Computed values

ZrRuRhGa in #216, (110) slab, d_slab = 11.0 Å / HSE06 / average DOS within approximately ±0.2 eV of the Fermi level: 0.330 states/eV per atom
TaGeSb, (100)-oriented film, ca. 7 Å thick, in the ordered crystal's own setting, outermost Ta sites occupied by V / LDA / average DOS within approximately ±0.2 eV of the Fermi level: 0.684 states/eV per atom / spin polarization near the Fermi level: 5.98 % / largest atomic spin magnetic moment: 1.234 μ_B
HfTiNi2, (11-20) film, about 8 Å thick (on the ordered crystal's own axes), with Pd for the outermost Ni / r2SCAN / average DOS within approximately ±0.2 eV of the Fermi level: 0.790 states/eV per atom
MnPdS2 in #166, (11-20) slab, d_slab = 7.8 Å / PBEsol / average DOS within approximately ±0.2 eV of the Fermi level: 0.477 states/eV per atom / spin polarization near the Fermi level: -21.49 % / largest atomic spin magnetic moment: 2.389 μ_B
MgYPd2 in P4/mmm, (110) surface, 9.5 Å film / HSE06 / average DOS within approximately ±0.2 eV of the Fermi level: 0.344 states/eV per atom
WRhPt in #107, (110) slab, d_slab = 5.8 Å / LDA / average DOS within approximately ±0.2 eV of the Fermi level: 1.008 states/eV per atom
Ba3TcO6 in #12, (010) slab, d_slab = 12.0 Å / BEEF-vdW / average DOS within approximately ±0.2 eV of the Fermi level: 0.835 states/eV per atom
ScZr2Zn5 in I4/mmm, (100) surface, 8.9 Å film / r2SCAN / average DOS within approximately ±0.2 eV of the Fermi level: 0.694 states/eV per atom
TiSe in Pnma, (110) surface, 9.0 Å film / LDA / average DOS within approximately ±0.2 eV of the Fermi level: 1.010 states/eV per atom
BaPtGe3 in I4mm, (100) surface, 9.1 Å film / r²SCAN+SOC (remark: doubtful) / average DOS within approximately ±0.2 eV of the Fermi level: 0.404 states/eV per atom
Ti3Mo2Pt in #123, (110) slab, d_slab = 8.9 Å / HSE06 / average DOS within approximately ±0.2 eV of the Fermi level: 0.779 states/eV per atom
Nb3V4Sn2 in P-3m1, (11-20) surface, 4.5 Å film / r²SCAN+SOC / average DOS within approximately ±0.2 eV of the Fermi level: 1.101 states/eV per atom
Mo8Ru in I4/mmm, (110) surface, 19.8 Å film / HISS / average DOS within approximately ±0.2 eV of the Fermi level: 0.589 states/eV per atom
SrCuBi in #187, (11-20) slab, d_slab = 13.6 Å / PBEsol / average DOS within approximately ±0.2 eV of the Fermi level: 0.253 states/eV per atom
ScFe4As2 in #136, (100) slab, d_slab = 3.5 Å / HSE06 / average DOS within approximately ±0.2 eV of the Fermi level: 0.214 states/eV per atom / spin polarization near the Fermi level: 45.51 % / largest atomic spin magnetic moment: 3.027 μ_B
VSe2 in #187, 2D slab, layer count 2 / rVV10 / average DOS within approximately ±0.2 eV of the Fermi level: 0.276 states/eV per atom / spin polarization near the Fermi level: -68.52 % / largest atomic spin magnetic moment: 0.953 μ_B
Ca2Pd3 in #64, (110) slab, d_slab = 7.0 Å / MS-PBEl / average DOS within approximately ±0.2 eV of the Fermi level: 0.443 states/eV per atom
Fe2PtPdNi2 in #123, (101) slab, d_slab = 5.1 Å / PBEsol+SOC / average DOS within approximately ±0.2 eV of the Fermi level: 1.165 states/eV per atom / largest atomic spin magnetic moment: 2.964 μ_B / maximum absolute site-resolved orbital moment m_orb: 0.096 μ_B
Ca6O5F in #12, (010) slab, d_slab = 15.2 Å / AM05 / average DOS within approximately ±0.2 eV of the Fermi level: 0.119 states/eV per atom
Ti2Rh3 in #139, (001) slab, d_slab = 14.9 Å / LDA / average DOS within approximately ±0.2 eV of the Fermi level: 0.677 states/eV per atom
IrAl3 in #136, (100) slab, d_slab = 16.3 Å / PBEsol / average DOS within approximately ±0.2 eV of the Fermi level: 0.400 states/eV per atom
Ti2Sn, (10-10) film, about 8 Å thick, with Pb for the outermost Sn / vdW-DF3-opt2 / average DOS within approximately ±0.2 eV of the Fermi level: 1.206 states/eV per atom
Ta4AuSiC2 in #187, (11-20) slab, d_slab = 6.3 Å / HSE06 / average DOS within approximately ±0.2 eV of the Fermi level: 0.359 states/eV per atom
Y4Al2O, (100)-oriented film, ca. 11 Å thick, in the ordered crystal's own setting / HSE06 / average DOS within approximately ±0.2 eV of the Fermi level: 0.593 states/eV per atom
Ni2GaP, (010)-oriented film, ca. 8 Å thick, in the ordered crystal's own setting / LDA / average DOS within approximately ±0.2 eV of the Fermi level: 0.566 states/eV per atom
InSn2, (001)-oriented film, t ≈ 7 Å, outermost Sn atoms replaced with Sb / sX-LDA (remark: doubtful) / average DOS within approximately ±0.2 eV of the Fermi level: 0.564 states/eV per atom
Ta5Mo4 in #139, (110) slab, d_slab = 20.4 Å / r2SCAN / average DOS within approximately ±0.2 eV of the Fermi level: 0.717 states/eV per atom
CrRh2, (001)-oriented film, t ≈ 11 Å, outermost Cr atoms replaced with W / HSE06 / average DOS within approximately ±0.2 eV of the Fermi level: 0.543 states/eV per atom
IrCoCuAl in F-43m, (110) surface, 8.2 Å film / HSE03 / average DOS within approximately ±0.2 eV of the Fermi level: 0.367 states/eV per atom / spin polarization near the Fermi level: -2.79 % / largest atomic spin magnetic moment: 2.090 μ_B
Sc2RuCo in #225, (110) slab, d_slab = 6.6 Å / WC / average DOS within approximately ±0.2 eV of the Fermi level: 1.284 states/eV per atom
Mg3Sc4Al in #123, (110) slab, d_slab = 9.9 Å / r2SCAN / average DOS within approximately ±0.2 eV of the Fermi level: 1.191 states/eV per atom
Fe2Ni5 in #166 / r2SCAN / average DOS within approximately ±0.2 eV of the Fermi level: 1.012 states/eV per atom / spin polarization near the Fermi level: -72.43 % / largest atomic spin magnetic moment: 2.875 μ_B